Compound & Case & Method & Remark & Result \\
\hline
loss of one F atom from adsorbed SiClF₃ to the Co/Si-terminated CoSi₂(110) surface, leaving SiClF₂* and F* & - & rev-vdW-DF2 & this method missed its lab check; DFT didn't follow the whole path & activation energy (E_a) relative to the adsorbed reactant state 0.86 eV; energy of the activated complex relative to the reactant in the gas phase 0.58 eV \\
α-cristobalite SiO₂(101) slab bearing 4.9 single silanols (≡Si-OH) per square nanometer of surface & band of the antisymmetric C-H stretch of CH3 bonded to N (the highest in wavenumber of 3 such; 3 modes per cell) at the reacting site after the step Hf-O-H* + SiH(NMe2)3 → Hf-O-SiH(NMe2)2* + HNMe2 (earlier: HfCl4 binds at O-H and loses Cl as HCl, then H2O replaces the grafted group's Cl with OH, releasing HCl (three times)), 1.6 nm² per periodic cell & r2SCAN+rVV10 & such values missed their lab check in r2SCAN+rVV10; the product may have lower forms & intensity-weighted harmonic frequency ΣI_iω_i/ΣI_i 3115 cm^-1; anharmonic vibrational frequency in the Morse approximation 2987 cm^-1; harmonic frequency with H replaced by D 2307 cm^-1 \\